Calculated properties

formula & space group & method & theoretical electronic band gap [eV] & experiment \\
\hline
TaS3 & C2/m & HSE06 & 0.0 & TaS3 (orthorhombic, C2221): band gap 0.14 eV (Peierls gap 2Δ of the charge-density-wave state) \\
Pt2ZnAl2 & P-3m1 & r²SCAN & 0.0 & - \\
ZrNiAuAl & P6_3mc & r²SCAN & 0.0 & - \\
Zr2ON2 & P1 & HSE06 & 2.9 & - \\
InAlP2Se8 & P222 & HSE06 & 2.7 & - \\
Ba2Zn4GaAl3 & P-4m2 & r²SCAN & 0.0 & - \\
GaVSe3 & Pnma & r²SCAN & 0.1 & - \\
C17H15NO & P-1 & HSE06 & 3.8 & - \\
B1 CaS & - & GW (G0W0 from r2SCAN) & 4.5 & band gap 4.4 eV \\
Y2ZnSi2 & C2/m & HSE06 & 0.0 & - \\
CsLiUCl5 & C2/c & HSE06 & 3.1 & - \\
K2LiAlP2 & Ibam & HSE06 & 2.6 & - \\
C10H6Cl2N2O2 & P21/c & HSE06 & 3.4 & - \\
Zn3O(SO4)2 & Cmcm & HSE06 & 5.6 & - \\
Te2Se & Cmcm & HSE06 & 0.0 & - \\
BaTeSe & Imm2 & HSE06 & 0.0 & - \\